First-principles data

DFT (r2SCAN) gives RbTlRhF6 (space group P312) a volume per atom of 20.0 Å3/atom.
DFT (r2SCAN) predicts that Ta6Mo5Pd (space group Immm) has a volume per atom of 16.6 Å3/atom.
r2SCAN+rVV10 predicts that MgSb (space group Pbca) has a volume per atom of 26.8 Å3/atom.
DFT (r2SCAN) gives La3Pd2Sn7 (space group Cmmm) a volume per atom of 26.1 Å3/atom.
r2SCAN+rVV10 predicts that Fr2PtH4 (space group I4/mmm) has a volume per atom of 24.5 Å3/atom.
DFT (r2SCAN) predicts that BaZn3Ga4 (space group P4/mmm) has a volume per atom of 20.2 Å3/atom.
DFT (r2SCAN) gives Hf2VGa2 (space group P4/mbm) a volume per atom of 17.8 Å3/atom.
DFT (r2SCAN) gives NbMnIrGa (space group F-43m) a volume per atom of 15.0 Å3/atom.